First-principles data

When VLi2RbO4 in I-42m, tetragonal is calculated with PET-MAD-S 1.6 (machine-learned potential), the shear modulus (Hill average) is 21.83 GPa, the Young's modulus (Hill average) is 57.87 GPa, the elastic constant C11 is 90.34 GPa, the elastic constant C12 is 58.51 GPa, the elastic constant C13 is 29.48 GPa and the elastic constant C33 is 86.80 GPa.
When HfMoGe2 in Imm2 is calculated with MS-PBEl, the calculated band gap is 0.00 eV.